Q: What does PBEsol give for the Cd2Hg2ZnS5(0 1 0) surface (Cm) (slab thickness = 6.1 Å)?
A: The VBM depth below vacuum is 5.75 eV.

Q: What does rMS-RPBEl give for a (010) film of Ba3In2Bi4 (approximately 7 Å thick, indexed in the unit cell of the ordered structure)?
A: The VBM depth below vacuum is 3.23 eV.

Task: estimate the TASK result for a sheet of TeS2 (C2) (N = 2 layers).
Answer: VBM depth below vacuum 5.77 eV

Q: What does PBEsol give for a sheet of PbSnTe2 (Amm2) (N = 2 layers) (remark: doubtful)?
A: The VBM depth below vacuum is 3.95 eV.

Q: What does HSE06 give for the (10-10) surface of PbAl2ZrO6 (P-3m1) (6.0 Å film)?
A: The VBM depth below vacuum is 5.87 eV.

Q: What does PBEsol give for the (11-20) surface of KGeVCl6 (P312) (13.0 Å film)?
A: The VBM depth below vacuum is 5.14 eV.

Q: What does HSE06 give for the MgHg2SSe2(1 1 0) surface (Cmc21) (slab thickness = 12.6 Å)?
A: The VBM depth below vacuum is 6.17 eV.

Task: estimate the HSE06 result for the In2PBi(1 1 0) surface (I-42d) (slab thickness = 4.5 Å).
Answer: VBM depth below vacuum 5.17 eV

Task: estimate the HISS result for the Ga2AlBAs4(0 1 0) surface (Cm) (slab thickness = 7.7 Å).
Answer: VBM depth below vacuum 5.76 eV

Task: estimate the HSE06 result for the Mg2ZrO4(0 1 0) surface (C2/m) (slab thickness = 6.6 Å).
Answer: VBM depth below vacuum 6.21 eV

Task: estimate the MS0 result for the CsHg2GaSe4(0 0 1) surface (I222) (slab thickness = 13.7 Å).
Answer: VBM depth below vacuum 5.83 eV

Task: estimate the N12 result for the RaCa2Sb2(10-11) surface (P-3m1) (slab thickness = 11.9 Å).
Answer: VBM depth below vacuum 3.15 eV

Task: estimate the r²SCAN+D4 result for the CsRbLa2O4(11-20) surface (P-6m2) (slab thickness = 3.7 Å).
Answer: VBM depth below vacuum 3.09 eV

Q: What does PBEsol give for the GaAl3P3As(11-20) surface (P3m1) (slab thickness = 7.8 Å)?
A: The VBM depth below vacuum is 5.71 eV.

Task: estimate the HSEsol result for the Rb2Au2SeTe(0 1 0) surface (Amm2) (slab thickness = 14.0 Å) (remark: doubtful: the cells may differ in a second way, such as a distortion that only some of them made, so their differences needn't come from the stated change).
Answer: VBM depth below vacuum 4.95 eV

Q: What does optB86b-vdW give for the (100) surface of Rb2UO4 (I4/mmm) (10.8 Å film)?
A: The VBM depth below vacuum is 3.43 eV.

Q: What does HISS give for the (10-10) surface of Cs2Sb2Al2O7 (P-3m1) (9.9 Å film)?
A: The VBM depth below vacuum is 4.91 eV.

Q: What does LDA give for the CaCuAs(11-20) surface (P-6m2) (slab thickness = 4.1 Å)?
A: The VBM depth below vacuum is 3.63 eV.

Q: What does PBEsol give for the NaTl2CrCl6(10-10) surface (P-3m1) (slab thickness = 17.9 Å)?
A: The VBM depth below vacuum is 5.74 eV.

Q: What does HISS give for the CaBi2O6(11-20) surface (P-31m) (slab thickness = 11.1 Å)?
A: The VBM depth below vacuum is 9.01 eV.

Task: estimate the r²SCAN result for the pyrite-type ZnO2(1 1 0) surface (slab thickness = 6.9 Å).
Answer: VBM depth below vacuum 5.92 eV

Q: What does SCAN+rVV10 give for a sheet of W2Mo3S2Se8?
A: The VBM depth below vacuum is 5.52 eV.

Q: What does LDA give for the Cd2SSe(11-20) surface (P3m1) (slab thickness = 8.4 Å)?
A: The VBM depth below vacuum is 6.08 eV.

Q: What does HISS give for the CsRbZn2P2(11-20) surface (P-3m1) (slab thickness = 8.1 Å)?
A: The VBM depth below vacuum is 3.85 eV.